- amorphous GaZnO_x (Ga/Zn = 1/1), Zn atom (bonded to 4 O at 1.91 to 2.07 Å), pristine, quenched model 5: HSE06 on r2SCAN geometries (remark: such values missed their lab check; a learned potential made the glass) ⁶⁷Zn quadrupole coupling constant (C_Q) -24.0 MHz
- amorphous In-Ga-Zn-O (In:Ga:Zn = 3:1:1), Ga atom (bonded to 4 O and 1 H; to 6 O without the defect; 2.14 Å from the defect) at an O vacancy holding two H (charge 0; as two H on metals; the missing O was bonded to 1 In and 2 Ga; nearest metals Ga at 2.0 Å, Ga at 2.2 Å, In at 2.7 Å, In at 3.4 Å and In at 3.6 Å): LAK on r2SCAN geometries (remark: such values missed their lab check; a learned potential made the glass) ⁷¹Ga NMR quadrupolar coupling parameter C_Q 30.9 MHz
- a-InGaZnO₄ with 6.9 surface OH sites per nm², those unreacted O-H bonds that were held in place (3 per cell) around the step O-H* + O-SiH2(NHtBu)* → (O)2SiH2* + tBuNH2 (earlier: SiH2(NHtBu)2 binds at O-H and loses NHtBu as tBuNH2), 1.2 nm² surface cell: finite-field PBEsol (remark: not checked against measurements; one small patch, and a learned potential made the glass; each bond is taken as a local mode) total IR intensity of their stretching modes before the reaction step (electric field normal to the surface) 32 km/mol
- SiMe4 adsorbed on fluorinated anatase TiO2(101), with 5.2 terminal F and 5.2 bridging F per nm², molecular adsorption, coverage 0.86 nm⁻²: ωB97M-V//r2SCAN+rVV10 (remark: not checked against measurements) ΔE_ads (negative means binding) -0.36 eV
- gaseous FeF2, name: iron difluoride: G0W0@ωB97X-D3(BJ)//ωB97X-D3(BJ) (remark: not checked against measurements) binding energy of the occupied level numbered 7 from the HOMO, degenerate sets counted once 14.5 eV, binding energy of the occupied level numbered 8 from the HOMO, degenerate sets counted once 14.8 eV, binding energy of the occupied level numbered 9 from the HOMO, degenerate sets counted once 16.0 eV, binding energy of the occupied level numbered 10 from the HOMO, degenerate sets counted once 16.3 eV, binding energy of the occupied level numbered 11 from the HOMO, degenerate sets counted once 17.1 eV, binding energy of the occupied level numbered 12 from the HOMO, degenerate sets counted once 35.5 eV
- isolated slab with 8 metal-atom layers built from bulk P42/nmc HfO₂ in the (100) orientation, indexed with a = 3.6 Å, b = 3.6 Å, c = 5.2 Å, 1 × (O → 2 F) per 37 Å² surface cell on each side: r2SCAN+rVV10 (remark: not checked against measurements; it may have no barrier to the lower form; only metastable) cation-plane spacing d(1–2), numbered from the outermost plane, mean of top and bottom 1.475 Å, cation-plane spacing d(2–3), numbered from the outermost plane, mean of top and bottom 1.999 Å, cation-plane spacing d(3–4), numbered from the outermost plane, mean of top and bottom 1.667 Å, cation-plane spacing d(4–5), numbered from the outermost plane, mean of top and bottom 1.887 Å
- wurtzite ZnO(0001) film sandwiched between Ta-terminated TaC(111) electrodes under short-circuit conditions, 8 cation planes across the film, misfit taken up by straining the rock-salt TaC, single-domain configuration: r2SCAN+rVV10 (remark: not checked against measurements; an interface reacted; sensitive to the k-mesh; carriers spilled into the film in r2SCAN+rVV10, so barriers and fields reflect a pinned band edge, not the interface) out-of-plane electric field in the film (negative when opposite to the polarization) 6.0 MV/cm
- amorphous In-Ga-Zn-O (In:Ga:Zn = 2:3:1), Zn atom (neighbours O at 1.96, 1.97 and 2.06 Å; H at 1.82 Å; nearest metal Ga at 2.97 Å; 1.82 Å from the defect) at an O vacancy with one H 2.5 Å away (charge -1; as H on metal; the missing O was bonded to 2 In, 1 Ga and 1 Zn; the metals nearest to the vacant site are In at 1.6 Å, Ga at 1.7 Å, Zn at 2.3 Å, In at 2.6 Å and In at 3.5 Å): r2SCAN meta-GGA (remark: not checked against measurements; a learned potential made the glass; metals trap two of the electrons, and in HSE06 such forms are almost never as stable as charge +1; without the cell's charged background, about 0.2 eV higher per unit of positive charge; with the core hole its sign may differ) Zn 1s XPS binding energy shift (initial-state approximation) referenced to the mean of all Zn sites in the defect-free film 0.65 eV, initial-state Zn 1s core-level binding energy shift relative to the same atom in the defect-free structure 0.37 eV
- CuAu-I ordered In₀.₅Ga₀.₅As, Zn substitutional on Ga next to a H interstitial, (001) layers occupied alternately by In and Ga (in practice a mostly random solid solution), charge q = 0: r2SCAN meta-GGA (remark: such values missed their lab check, which had only other elements; one k-point can split like atoms by about 0.3 eV) initial-state ΔBE(Ga 2p) vs. defect-free crystal (single atom at r = 3.9 Å from defect center) -0.05 eV, In 3d binding-energy shift from the defect-free crystal in the initial-state approximation (average of 2 atoms 4.0 Å from the defect center) 0.07 eV, In 3d binding-energy shift from the defect-free crystal in the initial-state approximation (average of 2 atoms 4.3 Å from the defect center) -0.03 eV, In 3d binding-energy shift from the defect-free crystal in the initial-state approximation (average of 2 atoms 4.5 Å from the defect center) -0.05 eV, initial-state ΔBE(Ga 2p) vs. defect-free crystal (single atom at r = 4.6 Å from defect center) -0.12 eV
- antipolar orthorhombic (Pbca) HfO2 with Si on 3.12% of the cation sites and Ce on 3.12% of the cation sites, stress-free, one quasi-random Hf30SiCeO64 cell: r2SCAN+rVV10 mean net Bader charge of Si 3.27 e, mean net Bader charge of Hf 2.73 e, mean net Bader charge of Ce 2.41 e, mean net Bader charge of O -1.37 e
- amorphous In-Ga-Zn-O (In:Ga:Zn = 1:4:1), O atom (neighbours Ga at 1.86 Å (which has 4 O), Ga at 1.88 Å (4 O), Ga at 1.92 Å (4 O)), quenched, defect-free, sample ID 2, 1 eV broadening applied, energy calibrant: measured ZnO peak: LAK with a full core hole on r2SCAN geometries (remark: such values missed their lab check; a learned potential made the glass) X-ray absorption onset E_onset at the O K edge (0.25 Mb criterion) 533.08 eV, center of gravity of the O K-edge absorption from 528 to 548 eV 538.88 eV, energy of the 1st of 3 peaks in the oxygen K-edge X-ray absorption spectrum 534.8 eV, energy of the 2nd of 3 maxima in the oxygen K-edge X-ray absorption spectrum 538.1 eV, hν at O K-edge XAS peak 3 of 3 542.3 eV
- amorphous SiO₂ with an areal OH density of 4.1 groups/nm², reaction O-H* + O-Sb(NMe2)2* → (O)2Sb(NMe2)* + HNMe2 (later ligand exchange; following O-H* + Sb(NMe2)3 → O-Sb(NMe2)2* + HNMe2; the grafted Sb is bonded to one O of the surface), 1.45 nm² supercell: transition-state theory on rev-vdW-DF2//r2SCAN+rVV10 (remark: r2SCAN+rVV10 missed its lab check on barriers; may be largely strain; one patch of a glass that a learned potential made; the products lie above the transition state) log10 of the rate coefficient for crossing the barrier, in s⁻¹, at 100 °C 10.7, log10 of the rate coefficient for crossing the barrier, in s⁻¹, at 200 °C 11.0, log10 of the rate coefficient for crossing the barrier, in s⁻¹, at 300 °C 11.2, log10 of the rate coefficient for crossing the barrier, in s⁻¹, at 400 °C 11.4
- cyclo[CH(SiI)CHCHCHCH] on the Si-terminated (021) surface of C49-TiSi₂ (a < c < b setting): rev-vdW-DF2 (remark: this method missed its lab check; some starts fell apart, so it may be short-lived) E_form using HI, SiH₄, CH₄ and H₂ gases as references 3.71 eV
- sapphire (Al₂O₃), C substitutional on O next to a Ge substitutional on Al, charge 0, spin 1/2, about C1 symmetry, nucleus: Al with 5 O at 1.85 to 2.03 Å and 1 C at 2.00 Å, 2.0 Å from the atom with the most spin: HSE06 hybrid DFT (remark: the isotropic part lacks core polarization) isotropic component of the aluminum-27 hyperfine interaction 27.1 MHz, axial part b of the aluminum-27 hyperfine interaction (A∥ = A_iso + 2b) 4.81 MHz
- short-circuited metal/ferroelectric/metal stack of wurtzite Al₀.₆₇Sc₀.₃₃N (0001) on Pt(111), topped by W(110), 8 cation planes thick, ordered alloy with zigzag chains of the rarer cation, fcc Pt and bcc W strained to fit the film, abrupt single-domain model, polarized toward the top interface: LDA on r2SCAN+rVV10 geometries (remark: the same calculation in HSE06 missed its lab check; an electrode reconstructed) EC − EF at the interface that the polarisation points away from 1.46 eV, conduction-band offset from the electrode Fermi level (P toward the interface) 1.11 eV, Φp (P pointing away from the interface) 1.22 eV, p-type Schottky barrier with polarisation pointing towards the interface 1.58 eV
- (0001)-oriented wurtzite Al₀.₆₇Sc₀.₃₃N between shorted (110)-oriented molybdenum electrodes, 8 cation planes thick, ordered alloy with zigzag chains of the rarer cation, bcc Mo strained to fit the film, abrupt single-domain model, with Hf in place of all the outermost cations at its top interface, polarized away from the top interface, planes counted from the interface that the polarization points away from: r2SCAN+rVV10 (remark: not checked against measurements) mean Bader charge per cation in cation plane 1 1.81 e, mean Bader charge per cation in cation plane 2 2.22 e, mean Bader charge per cation in cation plane 3 2.23 e, mean Bader charge per cation in cation plane 4 2.23 e, mean Bader charge per cation in cation plane 5 2.23 e, mean Bader charge per cation in cation plane 6 2.23 e